Simulation summary

When the point defect Sn_As in As1 Bi1 Te4 Tl2 (P2/m) (1/4 substitution) is calculated with hybrid DFT (HSE06), the ΔE_sub is -0.6 eV.

When As substituting for C in Al4CO4 (Cmc21) (1 in 6) is calculated with PET-OMAD-S (machine-learned potential), the ΔE_sub is 1.3 eV.

We ran SCAN+rVV10 on the point defect Bi_Ge in As1 Ge3 La1 Rh6 (P-6m2) (1/9 substitution) (remark: doubtful: it includes the strain energy of another functional's geometry) and found that its ΔE_sub is 2.1 eV.

When the point defect In_Zn in Ca3 Ni7 Zn2 (C2/m) (1/6 substitution) is calculated with DFT-PBEsol, the ΔE_sub is 0.4 eV.

When the point defect Mg_Li in Li2 Se3 Sn2 (P-1) (1/10 substitution) is calculated with PET-OMat-S (machine-learned potential), the ΔE_sub is 0.4 eV.

We ran DFT (r2SCAN) on Sb substituting for Sn in GeSi3C3Sn (Pm) (1 in 4) and found that its ΔE_sub is 1.3 eV.

When La substituting for Y in Y2Rh3PdGa4 (C222) (1 in 6) is calculated with SG4 (remark: doubtful: it includes the strain energy of another functional's geometry), the ΔE_sub is 0.0 eV.

We ran optB88-vdW on the point defect As_Ge (4-fold site) in Ge2 Ir1 Ti2 (C2/m) (1/12 substitution) (remark: doubtful: it includes the strain energy of another functional's geometry) and found that its ΔE_sub is 0.3 eV.

We ran r²SCAN+D3(BJ) on Au substituting for Ta in 2H-TaSe2 (P63/mmc) (1 in 8) and found that its ΔE_sub is 3.2 eV.

We ran MS1 on Mg substituting for Au in A15 V3Au (Pm-3n) (1 in 8) (remark: doubtful: it includes the strain energy of another functional's geometry) and found that its ΔE_sub is 2.1 eV.

We ran MACE-MPA-0 (machine-learned potential) on the point defect Cd_Zn (site 2 of 2) in ordered Hg0.5Zn0.5Te (P2) (1/6 substitution) and found that its ΔE_sub is 0.0 eV.

We ran DFT (LDA) on the point defect Mg_Pd in Pd3 V1 (Pm-3m) (1/24 substitution) (remark: doubtful: it includes the strain energy of another functional's geometry) and found that its ΔE_sub is -0.1 eV.